Calculated properties

crystal & space group & system & functional & remark & work function [eV] & lab value \\
\hline
Au$_2$Mn(001) slab & I4/mmm, no. 139 & 17.2 Å thick film & DFT (PBEsol) & - & 4.97 & - \\
hexagonal FeGe(10$\bar{1}$0) slab & - & 7.1 Å thick film & DFT (PBEsol) & - & 4.60 & - \\
FeMn$_2$O$_6$ & Cmce, no. 64 & 2D sheet, 2L & DFT-LDA & not the ground state & 7.54 & - \\
WZrN$_2$(11$\bar{2}$0) slab & P$\bar{6}$m2, no. 187 & 7.3 Å thick film & DFT (PBEsol) & - & 2.94 & - \\
VTiC$_2$(110) slab & P4/mmm, no. 123 & 12.6 Å thick film & DFT (PBE) & - & 4.07 & - \\
Hf$_3$S$_4$Se$_2$ & - & substitutional bromine on the sulfur site ($\mathrm{Br_{S}}$) (site 1 of 2) in a sheet, 12.5% Br-doped & DFT (PBE) & doubtful & 4.74 & - \\
B20 MnSi(001) slab & - & 6.7 Å thick film & DFT-LDA & - & 4.61 & - \\
PbAu$_2$Ca$_2$(100) slab & P4/mbm, no. 127 & 11.9 Å thick film & DFT-LDA & - & 3.19 & - \\
MoSeTe & Pm & sheet, 2 layers & PBE+D3(BJ) & doubtful & 4.36 & - \\
ordered Hf$_{0.5}$Zr$_{0.5}$SeTe & - & 2D sheet & DFT (PBEsol) & doubtful & 4.92 & - \\
WNb & Cmmm & (010) surface, 18.2 Å film & DFT-LDA & - & 4.88 & - \\
SiC(010) slab & Cm, no. 8 & 8.4 Å thick film & DFT (PBE) & - & 4.83 & SiC (phase not stated): work function 3.5 eV (apparent (Richardson) work function, thermionic emission) \\